DFT results

| Formula | Theory | Remark | Result |
|---|---|---|---|
| transgranular (lattice) diffusion of Fe in fcc Cu | RPBE | the same calculation in r2SCAN missed its lab check | total activation energy for diffusion 1.76 eV |
| Rh self-diffusion in bulk fcc Rh | RPBE | the same calculation in r2SCAN missed its lab check | total activation energy for diffusion 3.44 eV |
| intergranular diffusion of Ge along the Σ9 (221)[1-10] symmetric tilt boundary in fcc Al | DFT-r2SCAN | this method missed its lab check | activation energy for diffusion along [1-10] (including any defect formation energy) 0.78 eV; activation energy for diffusion along [11-4] (including any defect formation energy) 0.94 eV; change in diffusion activation energy from bulk to boundary (direction of lowest activation energy) -0.59 eV; minimum Qgb plus segregation energy, relative to lattice diffusion -0.92 eV |
| O diffusion along the Σ3 (110) twist grain boundary in bcc Mo | DFT-PBEsol | the same calculation in r2SCAN missed its lab check | activation energy for diffusion along [1-12] (including any defect formation energy) 0.94 eV; activation energy for diffusion along [1-1-1] (including any defect formation energy) 0.99 eV |
| intergranular diffusion of Ge along the Σ9 (221)[1-10] symmetric tilt boundary in fcc Au | DFT-PBEsol | the same calculation in r2SCAN missed its lab check | activation energy for diffusion along [1-10] (including any defect formation energy) 0.69 eV; activation energy for diffusion along [11-4] (including any defect formation energy) 0.82 eV |